Calculations on Hf2AgIn (space group P4mm) with r2SCAN+SOC (remark: doubtful: it includes the strain energy of another functional's geometry) yield an E_f of -0.1 eV/atom. Calculations on KCuIn (space group F-43m) with DFT (PBE) yield a density of states within about 0.2 eV of the Fermi energy of 0.575 states/eV per atom and a mean carrier speed at the Fermi energy of 6.155 10⁵ m/s. Calculations on a 2D slab of Hf2ZrSe6 with DFT (PBEsol) yield a CBM depth below vacuum of 5.1 eV. Calculations on NbW3O8 (space group Cm) (on the lattice of NbV3O8) with DFT (r2SCAN) (remark: doubtful: a control may not isolate what it is meant to, or may not be quite as described) yield a density of states within about 0.4 eV of the Fermi energy of 0.380 states/eV per atom. Calculations on HfSiO4 (hafnium silicate) (space group Imm2) (under 7.5 GPa pressure) with hybrid DFT (HSE06) yield a theoretical minimum direct band gap of 6.370 eV. With DFT (PBEsol), we obtain for Li4SnH4 (space group I4/m) (at the lattice parameters of Li4VH4) an average distance from the Sn site to its 4 nearest neighbors of 2.270 Å. Calculations on TiNiSi4 (space group F222) with LAK yield a density of states within about 0.2 eV of the Fermi energy of 0.539 states/eV per atom. Calculations on CdSiCS (space group P3m1) with hybrid DFT (HSE06) yield a theoretical electronic band gap of 1.5 eV.